{"compound": "Cl on Sb's site in free-standing monolayer antimonene (buckled honeycomb)", "method": "dielectric-dependent range-separated hybrid r²SCAN", "remark": "a charge is only barely stable", "most stable charge with Fermi level in mid gap [e]": 0.00, "highest stable charge [e]": 1, "lowest stable charge [e]": -1}
{"compound": "Al substitutional at the W site of freestanding single-layer 2H-WSe₂", "method": "r²SCAN+rVV10", "most stable charge with Fermi level in mid gap [e]": 0.00}
{"compound": "vanadium on Mo's site in free-standing monolayer 2H-MoTe2", "method": "rev-vdW-DF2", "most stable charge with Fermi level in mid gap [e]": -1}
{"compound": "Au adatom on a freestanding 2H-MoS₂ monolayer", "method": "rev-vdW-DF2", "most stable charge with Fermi level in mid gap [e]": 0.00}
{"compound": "isolated Mg adatom on an unsupported hBN monolayer", "method": "r²SCAN+rVV10", "most stable charge with Fermi level in mid gap [e]": 0.00}
{"compound": "Ni substitutional at the Se site of freestanding single-layer 2H-MoSe₂", "method": "r²SCAN+rVV10", "most stable charge with Fermi level in mid gap [e]": 0.00}
{"compound": "Cr substitutional at the W site of freestanding single-layer 2H-WS₂", "method": "rev-vdW-DF2", "most stable charge with Fermi level in mid gap [e]": 0.00}
{"compound": "C_Se in free-standing monolayer InSe", "method": "r²SCAN+rVV10", "most stable charge with Fermi level in mid gap [e]": 0.00}
{"compound": "Te on S's site in free-standing monolayer GaS", "method": "r²SCAN+rVV10", "most stable charge with Fermi level in mid gap [e]": 0.00}
{"compound": "a vacancy of S beside a vacancy of S across the layer in free-standing monolayer 1T-HfS2", "method": "dielectric-dependent range-separated hybrid r²SCAN", "remark": "a further charge may be stable", "most stable charge with Fermi level in mid gap [e]": 2, "highest stable charge [e]": 2, "lowest stable charge [e]": 0.00}
{"compound": "single fluorine atom adsorbed on a suspended SnO monolayer", "method": "r²SCAN+rVV10", "most stable charge with Fermi level in mid gap [e]": -1}
{"compound": "adatom of Pd on free-standing pentagonal monolayer PdSe₂", "method": "hybrid DFT (HSE06)", "most stable charge with Fermi level in mid gap [e]": 0.00, "highest stable charge [e]": 1, "lowest stable charge [e]": -1}
{"compound": "single F adatom on a freestanding 1T-ZrSe₂ monolayer", "method": "dielectric-dependent range-separated hybrid r²SCAN", "remark": "a charge is only barely stable", "most stable charge with Fermi level in mid gap [e]": -1, "highest stable charge [e]": 1, "lowest stable charge [e]": -1}
{"compound": "monolayer 1T-SnSe₂ (free-standing) containing O₂_Se", "method": "r²SCAN+rVV10", "most stable charge with Fermi level in mid gap [e]": 0.00}
{"compound": "single H adatom on a freestanding 1T-SnS₂ monolayer", "method": "rev-vdW-DF2", "most stable charge with Fermi level in mid gap [e]": 1}
{"compound": "adatom of Au on free-standing pentagonal monolayer PdS₂", "method": "rev-vdW-DF2", "most stable charge with Fermi level in mid gap [e]": 0.00}